At the DFT (r2SCAN) level, substitutional Ga on the In site in ordered Sc<sub>0.75</sub>In<sub>0.25</sub>N in Pmmm (1 in 4) (remark: doubtful: it includes the strain energy of another functional's geometry) shows a substitutional energy of -0.31 eV. According to DFT (LDA), substitutional Mo on the Ta site in TaAgCu<sub>2</sub>Se<sub>4</sub> in P-42m (1 in 4) (remark: doubtful: it includes the strain energy of another functional's geometry) has a substitutional energy of 2.08 eV. At the DFT (LDA) level, substitutional P on the S site (site 2 of 4) in SnW<sub>2</sub>NbS<sub>8</sub> in P-6m2 (1 in 24) (remark: doubtful: it includes the strain energy of another functional's geometry) shows a substitutional energy of 2.46 eV. At the rev-vdW-DF2 level, substitutional As on the N site (site 4 of 6) in ordered Ga<sub>0.5</sub>Al<sub>0.5</sub>N in Cm (1 in 18) (remark: doubtful: it includes the strain energy of another functional's geometry) shows a substitutional energy of 4.36 eV. According to DFT (PBEsol), substitutional C on the N site (site 6 of 8) in ordered ZnSi<sub>0.75</sub>Ge<sub>0.25</sub>N<sub>2</sub> in P1 (1 in 16) has a substitutional energy of 3.90 eV. According to rVV10, substitutional Bi on the Mo site (site 1 of 3) in ordered W<sub>0.25</sub>Mo<sub>0.75</sub>Se<sub>0.5</sub>Te<sub>1.5</sub> in P3m1 (1 in 9) has a substitutional energy of 2.81 eV. At the DFT (PBE) level, substitutional Se on the S site in cubic zirconium oxide sulfide (1 in 8) shows a substitutional energy of 0.52 eV. At the r2SCAN+D3(BJ) level, C substituting for N in a sheet of BN (1 in 16) shows a substitutional energy of 4.35 eV. At the MS2 level, substitutional Sn on the In site in AlInO<sub>3</sub> in R32 (1 in 8) (remark: doubtful: it includes the strain energy of another functional's geometry) shows a substitutional energy of 1.32 eV. At the PBE+D4 level, substitutional S on the I site (next to 2 Cd) in ordered Cd<sub>0.5</sub>Hg<sub>0.5</sub>I<sub>2</sub> in P-4m2 (1 in 16) (remark: doubtful: it includes the strain energy of another functional's geometry) shows a substitutional energy of 1.92 eV. At the MACE-MPA-0 (machine-learned potential) level, substitutional Pb on the Li site in ordered Na<sub>0.5</sub>Li<sub>0.5</sub>Ba<sub>0.75</sub>Sr<sub>0.25</sub>H<sub>3</sub> in P-4m2 (1 in 4) shows a substitutional energy of 4.07 eV. At the DFT (LDA) level, Br substituting for S in 1T-HfS2 in P-3m1 (under -3% of biaxial strain in the (0001) plane, 1 in 18) (remark: doubtful: it includes the strain energy of another functional's geometry) shows a substitutional energy of -0.08 eV. At the DFT (LDA) level, substitutional P on the Te site (6-fold site) in InSbSTe<sub>2</sub> in R3m (1 in 14) (remark: doubtful: it includes the strain energy of another functional's geometry) shows a substitutional energy of 0.92 eV. According to DFT (PBE), substitutional As on the Si site (site 1 of 2) in PtIrSi<sub>2</sub> in Pmn2<sub>1</sub> (1 in 16) has a substitutional energy of 1.25 eV. According to DFT (PBE), substitutional Mo on the Hf site in ZrHfCN in P3m1 (1 in 9) (remark: doubtful: it includes the strain energy of another functional's geometry) has a substitutional energy of 2.02 eV. At the MACE-MPA-0 (machine-learned potential) level, substitutional Sb on the Si site in tantalum disilicide (TaSi<sub>2</sub>) in P3<sub>1</sub>12 (1 in 18) shows a substitutional energy of 2.02 eV. According to DFT (PBEsol), substitutional Cu on the Pt site in Ni<sub>2</sub>Pt<sub>2</sub>Fe<sub>3</sub>Mn in Pmmm (1 in 8) has a substitutional energy of 0.85 eV. According to DFT (PBEsol), substitutional P on the S site in ordered HgS<sub>0.5</sub>Te<sub>0.5</sub> in P-4m2 (under -0.5% of biaxial strain in the (001) plane, 1 in 8) (remark: doubtful: it includes the strain energy of another functional's geometry) has a substitutional energy of 0.90 eV. At the PET-OMat-S (machine-learned potential) level, substitutional In on the Li site in hexagonal antiperovskite Ba<sub>3</sub>LiN (1 in 6) shows a substitutional energy of -0.95 eV. According to PET-OMat-S+D3(BJ) (machine-learned potential), substitutional Bi on the Mo site in ordered W<sub>0.5</sub>Mo<sub>0.5</sub>S<sub>2</sub> in P-3m1 (1 in 8) has a substitutional energy of 6.30 eV. According to DFT (PBEsol), substitutional Nb on the Mo site in RuMo in P-6m2 (1 in 18) has a substitutional energy of -0.01 eV. According to PBE+D3(BJ), N substituting for S (next to 2 Pt and 1 Ta) in TaPt3S2Se6 in Pm (1 in 6) (remark: doubtful) has a substitutional energy of 1.90 eV. According to DFT (PBEsol), B substituting for C (site 2 of 4) in NbSi3C4 in P3m1 (1 in 16) has a substitutional energy of 0.85 eV. At the DFT (LDA) level, substitutional C on the P site (site 1 of 4) in ordered AlP<sub>0.8</sub>As<sub>0.2</sub> in R3m (1 in 12) (remark: doubtful) shows a substitutional energy of 2.53 eV.